Simulation summary

rhombohedral bismuth(III) telluride, P dopant on a Bi site, in the growth that favours it most, with chemical potentials relative to the elements of 0 eV for P and -0.67 eV for Bi by r2SCAN+rVV10 with HSE06 band edges (remark: not checked against measurements) => E_f(q = 0, E_F = E_VBM) 0.66 eV, E_f(q = -1, E_F = E_VBM) 1.75 eV, E_f(q = -2, E_F = E_VBM) 2.80 eV, formation energy ΔE_f with the Fermi level at the center of the bandgap 0.66 eV